DFT results

surface reaction SiH4_ads → SiH3_ads + H_ads on Rh(211) with 5.6 × 10¹⁴ cm⁻² of preadsorbed Cl, slab area 1.07 × 10⁻¹⁴ cm² per cell by rev-vdW-DF2 (remark: not checked against measurements; an adsorbed state may be short-lived; only a state on top of the layer, and a chemisorbed one may have been missed; it may split as it lands) -> reaction energy (each species adsorbed separately) -2.29 eV
reaction Al(N(CH3)2)* + H* → Al* + HN(CH3)2* on Al-terminated NiAl(100) by rev-vdW-DF2 (remark: this method puts whole depositions too far uphill) -> reaction energy (each species adsorbed separately) 0.19 eV